Simulation summary

Formula & Case & Method & Remark & Result \\
\hline
elementary step SiH$_2$Cl$_2$(ads) → SiH$_2$Cl(ads) + Cl(ads) on CsCl-structured RuSi(110) terminated by both Ru and Si, at Ru precoverage of 16.5 nm⁻² & simulation cell of 0.97 nm² in the surface plane & optB88-vdW//rev-vdW-DF2 & the same calculation in rev-vdW-DF2 missed its lab check on clean surfaces' barriers; the surface itself rearranges; the program warned about an electronic state; an adsorbed state may be short-lived; a lower path, on which other bonds change too, may exist; the path may rise further; only an estimate, as no saddle converged & reverse barrier height, E$_b$,rev, from products at infinite separation on the surface 2.57 eV \\
the reaction Co(CH3CH(CH3)NCHCNCH(CH3)CH3)* → Co* + CH3CH(CH3)NCHCNCH(CH3)CH3* on Co/Si-terminated CoSi(100) precovered with 12.8 Si per nm² & 1.56 nm² cell & r²SCAN+rVV10//rev-vdW-DF2 & the same calculation in rev-vdW-DF2 missed its lab check on clean surfaces' barriers; the surface itself rearranges; the layer rearranges into a higher form than its reference, and a lower one may exist; the path may rise further; only an estimate, as no saddle converged; the slab's lower magnetic state isn't used & reverse barrier height, E$_b$,rev, from products at infinite separation on the surface 1.33 eV \\
reaction Si2H6* → SiH3SiH2* + H* on Si-terminated MnP-type RhSi(011) (axes b < a < c) precovered with 4.4 CH2CHCH2 per nm² & simulation cell of 1.58 nm² in the surface plane & r²SCAN+rVV10//rev-vdW-DF2 & the same calculation in rev-vdW-DF2 missed its lab check on clean surfaces' barriers; the layer rearranges into a higher form than its reference, and a lower one may exist; the barrier may be too high, as the path starts above the reactants' lowest state; the saddle is mainly another motion than the bond's breaking & reverse barrier height, E$_b$,rev, from products at infinite separation on the surface 2.29 eV \\
elementary step SiHCl$_3$* → SiHCl$_2$* + Cl* on the Si termination of NbSi$_2$(10$\bar{1}$2) at 5.2 nm⁻² I precoverage & simulation cell of 1.53 nm² in the surface plane & optB88-vdW//rev-vdW-DF2 & the same calculation in rev-vdW-DF2 missed its lab check on clean surfaces' barriers & reverse barrier height, E$_b$,rev, from products at infinite separation on the surface 2.22 eV; saddle-point energy with respect to the gaseous reactant 1.03 eV \\
SiH$_2$I$_2$* → SiHI$_2$* + H* step on Si-terminated TaSi$_2$(10$\bar{1}$2) at a CH$_3$O precoverage of 7.9 nm⁻² & simulation cell of 1.53 nm² in the surface plane & rev-vdW-DF2 & this method missed its lab check on clean surfaces' barriers; the surface itself rearranges; the layer rearranges into a lower form than its reference; the layer has a lower arrangement that the search missed; counts from the reactant's rearranged layer; the top may be too high, as its layer is in a higher form than the reactant's; the search may have missed a lower arrangement of the layer; may include a further rebuilding of the surface & reverse barrier height, E$_b$,rev, from products at infinite separation on the surface 1.55 eV \\
the reaction CH3CH2I* → CH2CH2I* + H* on Mo(110) precovered with 5.3 I per nm² & 1.12 nm² cell & optB88-vdW//rev-vdW-DF2 & the same calculation in rev-vdW-DF2 missed its lab check on clean surfaces' barriers; the layer rearranges into a higher form than its reference, and a lower one may exist; the barrier may be too high, as the path starts above the reactants' lowest state; the saddle is mainly another motion than the bond's breaking; further bonds break past the saddle & reverse barrier height, E$_b$,rev, from products at infinite separation on the surface 0.09 eV \\